Q: What does DFT-r2SCAN give for Ba<sub>3</sub>Al<sub>11</sub> (space group Immm, orthorhombic)?
A: The mean atoms-in-molecules (AIM) charge on Ba is 1.04 e and the mean atoms-in-molecules (AIM) charge on Al is -0.28 e.

Task: estimate the DFT-r2SCAN result for ordered Hf<sub>0.5</sub>Ti<sub>0.5</sub>In (space group P4/mmm, tetragonal).
Answer: mean atoms-in-molecules (AIM) charge on Hf 0.82 e, mean atoms-in-molecules (AIM) charge on Ti 0.85 e and mean atoms-in-molecules (AIM) charge on In -0.83 e

Task: estimate the r2SCAN+U result for FeNbO<sub>3</sub>F (space group P2<sub>1</sub>/m, monoclinic).
Answer: mean atoms-in-molecules (AIM) charge on Fe 1.54 e, mean atoms-in-molecules (AIM) charge on Nb 2.86 e, mean atoms-in-molecules (AIM) charge on O -1.20 e and mean atoms-in-molecules (AIM) charge on F -0.79 e

Q: What does DFT-r2SCAN give for NiPSe (space group P2<sub>1</sub>/c, monoclinic)?
A: The mean atoms-in-molecules (AIM) charge on Ni is 0.34 e, the mean atoms-in-molecules (AIM) charge on P is 0.00 e and the mean atoms-in-molecules (AIM) charge on Se is -0.34 e.

Q: What does DFT-r2SCAN give for Ca<sub>2</sub>NiCuP<sub>2</sub> (space group P-6m2, hexagonal)?
A: The mean atoms-in-molecules (AIM) charge on Ca is 1.42 e, the mean atoms-in-molecules (AIM) charge on Ni is -0.30 e, the mean atoms-in-molecules (AIM) charge on Cu is -0.09 e and the mean atoms-in-molecules (AIM) charge on P is -1.23 e.

Task: estimate the DFT-r2SCAN result for Y<sub>2</sub>Ag<sub>4</sub>Al<sub>3</sub> (space group Fmmm, orthorhombic).
Answer: mean atoms-in-molecules (AIM) charge on Y 1.64 e, mean atoms-in-molecules (AIM) charge on Ag -0.85 e and mean atoms-in-molecules (AIM) charge on Al 0.03 e

Q: What does DFT-r2SCAN give for Y<sub>2</sub>InAlC (space group P4/mmm, tetragonal)?
A: The mean atoms-in-molecules (AIM) charge on Y is 1.61 e, the mean atoms-in-molecules (AIM) charge on In is -1.73 e, the mean atoms-in-molecules (AIM) charge on Al is 1.36 e and the mean atoms-in-molecules (AIM) charge on C is -2.85 e.

Q: What does DFT-r2SCAN give for Rh<sub>3</sub>Ge (space group I4/mcm, tetragonal)?
A: The mean atoms-in-molecules (AIM) charge on Rh is -0.19 e and the mean atoms-in-molecules (AIM) charge on Ge is 0.57 e.